DFT results

Task: estimate the ωB97M-V//ωB97X-D3(BJ) result for the gas-phase dissociative electron attachment e⁻ + MePO3H2 → PO(OH)2 + CH3⁻ (parent molecule: methylphosphonic acid) (remark: not checked against measurements).
Answer: thermochemical threshold energy at 0 K 3.96 eV

Q: What does r²SCAN give for an O atom (bonded to 2 Ga and 1 Zn at 1.84 to 1.96 Å) in a-GaZnO (Ga:Zn = 2:1) (melt-quench model no. 1, without defects) (remark: such values missed their lab check; a learned potential made the glass)?
A: The quadrupole coupling C_Q of ¹⁷O is 6.05 MHz and the field-gradient asymmetry η is 0.54.

Task: estimate the ωB97M-V/C-PCM//B3LYP-D4 result for the cleavage of the Ge–Si bond by aqueous F⁻ in the Ge(SiH$_3$)(OH)$_2$-SiH$_3$ cluster model of SiGe (microsolvated by 3 extra waters, 1 mol/L etchant, direct reaction without forming an adduct, not the most favorable path found) (remark: this method missed its lab check; ωB97M-V's barriers for Ge and SiGe are far above those from measured etch rates).
Answer: Gibbs energy barrier at 25 °C (largest rise from the reactants or any minimum reached first) 113.2 kJ/mol

Task: estimate the binary-encounter-Bethe (BEB) theory on Hartree-Fock orbitals with an ωB97M-V threshold result for gaseous GaBrI (name: bromoiodogallium) (remark: not checked against measurements).
Answer: peak total electron-impact ionization cross section 12.1 Å² and electron energy at the peak of the ionization cross section 58 eV

Q: What does r2SCAN+rVV10//rev-vdW-DF2 give for CH2CN adsorbed on Al-terminated RuAl(100) (remark: the same calculation in rev-vdW-DF2 missed its lab check)?
A: The formation energy (against CH4(g), NH3(g) and H2(g)) is 2.61 eV.

Task: estimate the r²SCAN result for an O atom (bonded to 1 In, 1 Ga and 2 Zn; 3.70 Å from the defect) at interstitial H (charge +1; as a hydroxyl; nearest metals Ga at 2.4 Å, Zn at 2.6 Å, Zn at 2.8 Å, Ga at 2.8 Å and In at 3.0 Å) in non-crystalline In–Ga–Zn oxide with [In]:[Ga]:[Zn] = 1:1:2 (remark: not checked against measurements; a learned potential made the glass; without the cell's charged background, about 0.2 eV higher per unit of positive charge; with the core hole its sign may differ).
Answer: initial-state O 1s binding-energy shift (relative to its element's mean in the defect-free film) 0.35 eV and initial-state O 1s binding-energy shift (relative to the same atom without the defect) 0.24 eV

Q: What does r2SCAN+rVV10 on rescaled r2SCAN geometries give for O at a vacancy trap site in Ru [P6$_3$/mmc] (remark: not checked against measurements)?
A: The log10 of the vacancies per host atom needed to trap half of the O (100 °C) is -36.6, the log10 of the vacancies per host atom needed to trap half of the O (400 °C) is -20.5 and the log10 of the vacancies per host atom needed to trap half of the O (800 °C) is -13.0.

Q: What does GGA-PBEsol give for anatase TiO2 with 2 W for Ti and 1 Ti vacancy in 8 formula units (lowest arrangement found, stress-free, space group P2, the ideal anatase cell's axes a ≤ b) (remark: not checked against measurements; the cell is polar, so this may be a frozen ferroelectric's response; includes local shifts around the defects)?
A: The ionic polarization from formal charges is 5.5 μC/cm².